* beta-Si3N4(0001) surface in P6_3/m, 5.9 Å thick film: GGA-PBEsol ionization potential (IP) 6.19 eV
* Ga2GeSiO7(010) surface in Cm, 4.1 Å thick film: GGA-PBEsol ionization potential (IP) 6.41 eV
* Mg2ZnO3 in P21/m, (100) surface, 5.1 Å film: LDA ionization potential (IP) 6.71 eV
* monoclinic Ba2BiTaO6(010) surface, 9.0 Å thick film: GGA-PBEsol ionization potential (IP) 4.44 eV